Computed values

| crystal | space group | theory | result |
|---|---|---|---|
| tetragonal As2PtU | P4/nmm | optB88-vdW | electronic density of states near the Fermi level (within about 0.2 eV) 1.275 states/eV per atom; electron spin polarization in an energy window around E_F 70.15 %; maximum local spin moment 1.161 Bohr magnetons |
| In4NAs3 | P3m1 | GGA-PBEsol | electronic density of states near the Fermi level (within about 0.2 eV) 0.100 states/eV per atom; arithmetic mean of the Voigt and Reuss shear moduli 23.55 GPa; isotropic Young's modulus in the Voigt–Reuss–Hill (VRH) scheme 62.83 GPa; elastic constant C11 90.85 GPa; elastic constant C12 49.13 GPa; elastic constant C13 41.64 GPa |